Within PET-OMAD-S (machine-learned potential), MnP-type NiSi (space group Pnma) (-1% biaxial strain in the (100) plane) is found to have a total energy per atom referenced to zero strain of 1.708 meV atom⁻¹ and an average in-plane normal stress (+ tensile, − compressive) of -2.300 GPa. Within PET-MAD-S 1.6 (machine-learned potential), wurtzite ZnO (space group P63mc) (-2.25% biaxial strain in the (10-10) plane) is found to have a total energy per atom referenced to zero strain of 6.522 meV atom⁻¹ and an average in-plane normal stress (+ tensile, − compressive) of -3.936 GPa. Al1 Ga1 In2 P4 (space group #6) (-3% [010] uniaxial strain, lateral dimensions fixed) was studied in GFN1-xTB (tight binding), where its total energy per atom referenced to zero strain equals 8.114 meV atom⁻¹ and its σ (uniaxial, tension positive) equals -3.725 GPa. Al4 N3 P1 (space group #6) (+3% (001) biaxial strain) was studied in r2SCAN, where its total energy per atom referenced to zero strain equals 20.75 meV atom⁻¹ and its average in-plane normal stress (+ tensile, − compressive) equals 8.618 GPa. Bi2 O4 Sr1 (space group #12) (under uniaxial strain of +2% in the [001] direction) was studied in r²SCAN+D3(BJ), where its total energy per atom referenced to zero strain equals 0.561 meV atom⁻¹ and its σ (uniaxial, tension positive) equals 0.468 GPa. Within optB88-vdW, Ge1 Na1 Sb1 (space group #186) (+2% (0001) biaxial strain) is found to have a total energy per atom referenced to zero strain of 4.013 meV atom⁻¹ and an average in-plane normal stress (+ tensile, − compressive) of 1.202 GPa. Within PET-MAD-S 1.6 (machine-learned potential), orthorhombic lanthanum scandium oxide (space group #62) (under uniaxial strain of -1.2% in the [010] direction) is found to have a total energy per atom referenced to zero strain of 1.296 meV atom⁻¹ and a σ (uniaxial, tension positive) of -2.580 GPa. Within PBEsol+D3(BJ), Al3 Bi2 Ga1 P2 (space group #160) (-1.5% (0001) biaxial strain) is found to have a total energy per atom referenced to zero strain of 4.594 meV atom⁻¹ and an average in-plane normal stress (+ tensile, − compressive) of -1.993 GPa.